Crystal & System & Method & Remark & log10 of the equilibrium fractional coverage by the intact molecule at 250 °C, ignoring reactions \\
\hline
α-cristobalite SiO2(101) with 4.9 NH2 per nm² & butanethiol adsorbed, 1.63 nm² cell, gas at 10 Pa & transition-state theory on optB88-vdW//r2SCAN+rVV10 & not checked against measurements; the slab has a lower form; the surface is metastable, as it has a lower form & -6.1 \\
amorphous Si$_3$N$_4$ surface with 4.3 NH$_2$ nm⁻² and 4.3 NH nm⁻² & ethanethiol adsorbed, 1.16 nm² periodic slab, gas held at 10 Pa & transition-state theory on HSE06-D3(BJ)//r2SCAN+rVV10 & not checked against measurements; one patch of a glass that a learned potential made; the slab has a lower form & -5.7 \\